| Formula | Symmetry | Case | Theory | Remark | Result |
|---|---|---|---|---|---|
| hydroxylated α-Al2O3(0001), with 15.3 bridging OH per nm² | - | N atom (in a molecule with no bond to the surface; bonded to 2 H and C; accepting an H bond from O) of intact adsorbed aniline, coverage 0.73 per nm² | r²SCAN ΔSCF on r²SCAN+rVV10 geometries | not checked against measurements | N 1s core-electron binding energy shift ΔCEBE relative to N with 2 H and C as bonded neighbours in aniline vapour -0.51 eV; initial-state part of the N 1s shift (relative to N bonded to 2 H and C in gaseous aniline) 0.34 eV; final-state (screening) part of the N 1s shift (relative to N bonded to 2 H and C in gaseous aniline) -0.85 eV |
| gallium oxide | C2/m | β-Ga2O3 structure, b < c < a, β = 104°, uniaxial tensile stress along [010] | DFT (PBEsol) | not checked against measurements; in r2SCAN an instability sets in before the peak | nominal tensile strain at the stress maximum 16.1 % |
| Ni2Si | Pnma | randomly placed interstitial O atoms, 3.1 per 100 lattice sites | DFT (PBEsol) | - | crystallographic density Dx 7.45 g/cm^3; volumetric strain with respect to the ideal crystal with an equal number of sites (error bar of at least 0.5 percentage points) 2.8 % |
| amorphous SiO2 with 4.1 OH per nm² | - | N atom (in C8H18MoN2; bonded to C and Mo; one of 2 alike) of the adsorbed product of the step O-H* + O-Mo(NtBu)2(NMe2)* → (O)2Mo(NtBu)2* + HNMe2 (earlier: Mo(NtBu)2(NMe2)2 binds at O-H and loses NMe2 as HNMe2), coverage 0.69 per nm² | HSE06 ΔSCF on r²SCAN+rVV10 geometries | not checked against measurements; one small patch, and a learned potential made the glass; the surface is metastable, as it has a lower form; the product may have lower forms | core-level N 1s binding-energy shift (relative to N bonded to C and Mo in gaseous Mo(NtBu)2(NMe2)2) 1.14 eV |
| electron-impact ion-pair formation from gas-phase SiCl2Br2 giving SiCl2Br⁺ and Br⁻ | - | - | B2GP-PLYP-D3(BJ)//ωB97X-D3(BJ) | not checked against measurements | thermodynamic threshold energy at 0 K 8.31 eV |
| θ-CuAl2(001), Al-terminated: cyclo[CH2CH2CHCHCH2CHCHCH]* → cyclo[CH2CHCHCHCH2CHCHCH]* + H* | - | - | RPBE//rev-vdW-DF2 | not checked against measurements | ΔrE for separately adsorbed species 0.19 eV |
| amorphous InGaZnO4 capped with amorphous SiO2 (model no. 2) | - | model's only O atom bonded to two Zn and one Ga in the amorphous InGaZnO4 in a stack | PBEsol on HSE06 geometries | atoms' shifts narrowly missed their lab check; one small model of the interface | O 1s binding energy shift in the initial-state approximation, relative to the average binding energy in the interior of the amorphous InGaZnO4 -0.41 eV |
| dissociative ionization of gas-phase HfOBr by electron impact to give HfO⁺ + Br + 2e⁻ | - | - | PBE0-D3(BJ)//ωB97X-D3(BJ) | not checked against measurements | thermodynamic threshold energy at 0 K 11.50 eV |